First-principles data

With transition-state theory on RPBE//r²SCAN+rVV10, we obtain for the reaction AsH2C(CH3)3(g) → AsHC(CH3)3* + H* (dissociative adsorption; AsHC(CH3)3 goes to the Ga atom and H to the P atom) at the two atoms of one dimer (bare Ga and bare P) on clean GaP(001)-(2×4), heterodimer-terminated (2.36 nm² surface cell) (remark: r2SCAN+rVV10 missed its lab check on barriers) a log10(k/s⁻¹) from the adsorbed state at 400 °C of 7.7.
With transition-state theory on HSE06-D3(BJ)//r²SCAN+rVV10 with a CCSD(T) cluster correction, we obtain for the etch step (*O)SiF3 + Cl(g) → *O• + SiClF3(g) (Cl• breaking the last Si-O back bond, from the Si side; once the site has reacted with 1 HF) on α-quartz SiO2(0001) with 9.7 F per nm² (1.44 nm² cell) (remark: this method missed its lab check on barriers; semilocal DFT tends to lower or remove radicals' barriers) a log10(k/s⁻¹) from the adsorbed state at 25 °C of -22.3.
With transition-state theory on r²SCAN+rVV10, we obtain for the reaction H* + H* → H2(g) (recombinative desorption) at two top atoms that face each other across a trough (Si-H and Si-H) on H-covered Si(110) (1.25 nm² cell) (remark: this method missed its lab check on barriers) a decadic logarithm of the kinetic constant for passing over the barrier, k in s⁻¹, at 400 °C of -3.0, a decadic logarithm of the kinetic constant for passing over the barrier, k in s⁻¹, at 600 °C of 1.1, a decadic logarithm of the kinetic constant for passing over the barrier, k in s⁻¹, at 800 °C of 3.6 and a decadic logarithm of the kinetic constant for passing over the barrier, k in s⁻¹, at 1000 °C of 5.4.
With transition-state theory on HSE06-D3(BJ)//r²SCAN+rVV10 with a CCSD(T) cluster correction, we obtain for the etch step (*N)2(*NH)SiF + HF(g) → (*N)2SiF2···*NH2 (HF adding across the Si-N back bond (to *NH), with a neighbouring group of the surface as the proton's relay) on OH/NH-terminated β-Si<sub>3</sub>N<sub>4</sub>(0001) (6.0 OH/nm², 6.0 NH/nm²) (1.50 nm² supercell) (remark: r2SCAN+rVV10 missed its lab check on barriers; the surface is metastable, as it has a lower form) a log10(k/s⁻¹) for barrier crossing from the adsorbed state at 25 °C of -12.8, a log10(k/s⁻¹) for barrier crossing from the adsorbed state at 250 °C of -2.2 and a log10(k/s⁻¹) for barrier crossing from the adsorbed state at 600 °C of 3.4.
Calculations on the reaction O-H* + ZrCp(NMe2)3 → O-Zr(C5H5)(NMe2)2* + HNMe2 (first ligand exchange) on hydroxylated m-HfO<sub>2</sub> ((-111)) with surface densities of 2.3 terminal OH, 2.3 bridging OH and 2.3 H<sub>2</sub>O per nm² (surface cell area 1.31 nm²) with transition-state theory on rev-vdW-DF2//r²SCAN+rVV10 (remark: r2SCAN+rVV10 missed its lab check on barriers) yield a log10(k/s⁻¹) from the adsorbed state at 100 °C of 10.4, a log10(k/s⁻¹) from the adsorbed state at 200 °C of 11.0, a log10(k/s⁻¹) from the adsorbed state at 300 °C of 11.4 and a log10(k/s⁻¹) from the adsorbed state at 400 °C of 11.6.
Calculations on the reaction C2H5* + H* → C2H6(g) (recombinative desorption) at two top atoms that face each other across a trough (In-C2H5 and Sb-H) on otherwise uncovered (110) surface of InSb (surface cell area 1.80 nm²) with transition-state theory on rev-vdW-DF2//r²SCAN+rVV10 (remark: r2SCAN+rVV10 missed its lab check on barriers) yield a decadic logarithm of the kinetic constant for passing over the barrier, k in s⁻¹, at 300 °C of 6.1, a decadic logarithm of the kinetic constant for passing over the barrier, k in s⁻¹, at 400 °C of 7.0 and a decadic logarithm of the kinetic constant for passing over the barrier, k in s⁻¹, at 500 °C of 7.7.
Calculations on the reaction Sb(CH3)3(g) → Sb(CH3)2* + CH3* (dissociative adsorption; Sb(CH3)2 goes to the P atom and CH3 to the In atom) at two top atoms that face each other across a trough (bare In and bare P) on clean InP(110) slab (1.47 nm² surface cell) with transition-state theory on RPBE//r²SCAN+rVV10 (remark: r2SCAN+rVV10 missed its lab check on barriers) yield a log10(k/s⁻¹) from the adsorbed state at 400 °C of 2.1.
Calculations on the ligand transfer F* + Hhfac → hfac* + HF, which hands hfac to a top Ga atom (originally bonded to 5 F) on 5-coordinated surface site of GaF<sub>3</sub> (01-12) (surface unit cell of 2.01 nm²) with transition-state theory on r²SCAN+rVV10 (remark: this method missed its lab check on barriers; a lower path may exist) yield a log10(k/s⁻¹) from the adsorbed state at 150 °C of -6.2, a log10(k/s⁻¹) from the adsorbed state at 250 °C of -2.5 and a log10(k/s⁻¹) from the adsorbed state at 350 °C of 0.0.
Calculations on the reaction AlMe3 → AlMe2* + Me* (dissociative adsorption) on clean Au(111) (surface cell area 1.16 nm²) with transition-state theory on r²SCAN+rVV10 (remark: this method missed its lab check on barriers) yield a log10(k/s⁻¹) from the adsorbed state at 100 °C of 11.2, a log10(k/s⁻¹) from the adsorbed state at 200 °C of 11.6, a log10(k/s⁻¹) from the adsorbed state at 300 °C of 11.8 and a log10(k/s⁻¹) from the adsorbed state at 400 °C of 12.0.
With transition-state theory on HSE06-D3(BJ)//r²SCAN+rVV10, we obtain for the reaction SiHCl2* → SiCl2* + H* (decomposition of an adsorbed fragment; the group's H moves to a surface Ge atom that is bonded to its site, and its Si atom bonds to a surface Ge atom that is bonded to its site) at neighbouring atoms of two dimers in one row (Ge-SiHCl2 and Ge-H) on otherwise clean Ge(001)-2×1 (2.56 nm² cell) (remark: r2SCAN+rVV10 missed its lab check on barriers; the reference surface relaxed to a lower form) a decadic logarithm of the kinetic constant for passing over the barrier, k in s⁻¹, at 300 °C of 5.7, a decadic logarithm of the kinetic constant for passing over the barrier, k in s⁻¹, at 400 °C of 6.8 and a decadic logarithm of the kinetic constant for passing over the barrier, k in s⁻¹, at 500 °C of 7.5.
Calculations on the reaction O-H* + AlCl3 → O-AlCl2* + HCl (first ligand exchange) on hydroxylated bixbyite In<sub>2</sub>O<sub>3</sub>(111) with 3.4 bridging OH/nm² (surface cell area 1.78 nm²) with transition-state theory on RPBE//r²SCAN+rVV10 (remark: r2SCAN+rVV10 missed its lab check on barriers; the saddle may be that of another motion) yield a log10(k/s⁻¹) from the adsorbed state at 100 °C of -1.6, a log10(k/s⁻¹) from the adsorbed state at 200 °C of 1.5, a log10(k/s⁻¹) from the adsorbed state at 300 °C of 3.5 and a log10(k/s⁻¹) from the adsorbed state at 400 °C of 5.0.
With transition-state theory on rev-vdW-DF2//r²SCAN+rVV10, we obtain for the reaction O-H* + O-AlEt2* → (O)2AlEt* + C2H6 (later ligand exchange; following O-H* + AlEt3 → O-AlEt2* + C2H6; the grafted Al is bonded to one O and one OH of the surface) on hydroxylated hexagonal La<sub>2</sub>O<sub>3</sub>(0001) surface with 10.0 OH/nm² (surface cell area 1.20 nm²) (remark: r2SCAN+rVV10 missed its lab check on barriers; may be largely strain; other bonds change too) a decadic logarithm of the kinetic constant for passing over the barrier, k in s⁻¹, at 100 °C of 0.1, a decadic logarithm of the kinetic constant for passing over the barrier, k in s⁻¹, at 200 °C of 2.8, a decadic logarithm of the kinetic constant for passing over the barrier, k in s⁻¹, at 300 °C of 4.6 and a decadic logarithm of the kinetic constant for passing over the barrier, k in s⁻¹, at 400 °C of 5.8.